First-principles data

Crystal, Symmetry, Case, Method, Remark, Change in the rigid work of separation per B atom (from the pure crystal's) [eV], "Peak traction (in rigid separation, estimated at r2SCAN's peak opening) [GPa]", "Relative change in the peak traction (from the pure crystal's, estimated at r2SCAN's peak opening) [%]"
CoSi2, Fm-3m, "cleavage through a sheet of B on Si sites in the (111) plane, fluorite-type structure, 2.05 B per nm² or 1 per 4 primitive cells of the plane, neutral cell, cut between atomic planes 1.53 Å apart, with Si outermost on both sides", r2SCAN+rVV10 on r2SCAN geometries, not checked against measurements, 0.62, 32.2, 1.3